First-principles data

| Compound | System | Theory | Shortest Ga-N distance to the leaving group in the reactant geometry [Å] | Longest Ga-N(leaving ligand) distance in the reactant geometry [Å] | Total Mayer-Wiberg bond order to the leaving ligand | Bader fragment charge of the leaving ligand before dissociation [e] | Bond snapping energy (electronic, unrelaxed fragments) [kJ/mol] |
|---|---|---|---|---|---|---|---|
| the gas-phase reaction Ga(Me-amd) → Ga + Me-amd | Me-amd: N,N'-dimethylacetamidinato | PBE0-D3(BJ) | 2.115 | 2.124 | 1.06 | -0.64 | 381 |